First-principles data

At the r2SCAN+rVV10 with HSE06 band edges level, the cubic NdB₆ (111)/trigonal BaZnO₂ (0001) contact (remark: this method failed a lab check: a barrier's change between two metals on one substrate; 4f levels left out) shows a Φ_Bn of 0.464 eV and a Φ_Bp of 3.52 eV.
At the r²SCAN level, Fe5SiB2 (space group I4/mcm) shows an enthalpy of formation of -0.3 eV atom⁻¹.
At the r2SCAN+rVV10 level, a tetragonal AlGaAs₂ (112) [zincblende (110)]/hexagonal WS₂ (0001) junction shows a work per unit area to separate the interface into two free surfaces of 0.246 J/m², a closest atomic contact across the interface of 3.39 angstrom and an interfacial dipole of -0.0327 eV.
According to r2SCAN+rVV10, Im-3m Ta(110) on I-42d SiO2(110), fit 4 has a closest atomic contact across the interface of 1.94 angstrom.
According to r2SCAN+rVV10 with HSE06 band edges, cubic PbTe (111) on top of cubic Na₂S (111) has a ΔE_v (PbTe relative to Na₂S) of 1.36 eV and a ΔE_c (PbTe relative to Na₂S) of -1.84 eV.
According to r2SCAN+rVV10 with HSE06 band edges, Fm-3m Ir(100) on P4/nmm CaHCl(001) (remark: this method failed a lab check: a barrier's change between two metals on one substrate) has a Φ_Bn of 2.24 eV and a Φ_Bp of 2.68 eV.
At the r2SCAN+rVV10 level, I-42d CaGeN2(100) on P3221 SiO2(10-10) shows a closest atomic contact across the interface of 1.68 angstrom.
According to r2SCAN+rVV10, a hexagonal AlB₂ (101̄1)/cubic InP (111)A junction, lattice match 4 (remark: this method failed a lab check: work of separation) has a work per unit area to separate the interface into two free surfaces of 1.33 J/m².
According to r2SCAN+rVV10, a hexagonal Nb₃Te₄ (112̄0)/monoclinic MoO₂ (101̄) junction has a work per unit area to separate the interface into two free surfaces of 0.871 J/m², a closest atomic contact across the interface of 1.88 angstrom and a contact potential V_c of -0.178 eV.
At the r2SCAN+rVV10 level, a rutile IrO₂ (100)/cubic Ir (110) junction shows a work per unit area to separate the interface into two free surfaces of 3.31 J/m², a closest atomic contact across the interface of 1.98 angstrom and a contact potential V_c of 1.03 eV.
At the r2SCAN+rVV10 with HSE06 band edges level, P42/mnm TiO2(110) on Fm-3m BaO(100), fit 2 shows a ΔE_v (TiO₂ relative to BaO) of -2.34 eV and a ΔE_c (TiO₂ relative to BaO) of -2.19 eV.
According to r²SCAN, a Ga₃Pt gate on Al₂O₃ (remark: a learned potential made the glass; this method failed a lab check: effective work function on HfO₂) has an effective work function of 3.90 eV.